First-principles data

Crystal & Symmetry & Functional & Result \\
\hline
C12H8O3 & P-1 & r2SCAN+rVV10 shifted to the HSE06 gap & refractive index at long wavelengths 1.88; electronic permittivity 3.55; refractive index at 589 nm 1.97; birefringence at long wavelengths 0.613; birefringence at 589 nm 0.745; Abbe number 12 \\
C12H36I4O6S6Zn & R-3 & r2SCAN+rVV10 shifted to the HSE06 gap & refractive index at long wavelengths 2.00; electronic permittivity 4.01; refractive index at 589 nm 2.56; birefringence at long wavelengths 0.700; birefringence at 589 nm 1.890; onset of direct absorption at 1 per μm 2.49 eV \\
olivine-type Ca₂SnS₄ & - & r2SCAN+rVV10 shifted to the HSE06 gap & refractive index at long wavelengths 2.14; electronic permittivity 4.57; refractive index at 589 nm 2.23; birefringence at long wavelengths 0.089; birefringence at 589 nm 0.108; Abbe number 17 \\
Zn₄InGaO₇ & P6₃/mmc & r2SCAN shifted to the HSE06 gap & refractive index at long wavelengths 1.92; electronic permittivity 3.70; refractive index at 589 nm 1.99; birefringence at long wavelengths 0.003; birefringence at 589 nm 0.005; Abbe number 15 \\